First-principles data

alpha-GeSe in Pnma, neutral Se vacancy, Se-rich | r²SCAN+D4 | E_f 2.2 eV
Ni3IrO4 in #221 | r²SCAN | ΔH_f -0.6 eV per atom
TiNbTc in #107 | r²SCAN | bulk modulus B 191 GPa
La2IrAs2 in #194 | r²SCAN+rVV10 | density 8.27 g/cc | energy above the convex hull of competing phases 105 meV atom⁻¹ | cohesive energy (E_coh) 5.80 eV per atom | density of states at the Fermi energy 0.54 per eV per atom
KInO2 in #33, (210) face | r²SCAN (remark: perhaps lowered by a distortion) | specific surface energy 0.8 J/m²
NiZnAs in #216 | r²SCAN+rVV10 | density 7.56 g/cc | energy above the convex hull of competing phases 3 meV atom⁻¹ | cohesive energy (E_coh) 3.48 eV per atom | density of states at the Fermi energy 0.44 per eV per atom
Y2Te5O13 in #2 | r²SCAN+rVV10 | shear modulus of elasticity 32 GPa | E 79 GPa
CsCl-type LiPd in Pm-3m, (310) surface | r²SCAN | specific surface energy 1.2 J/m²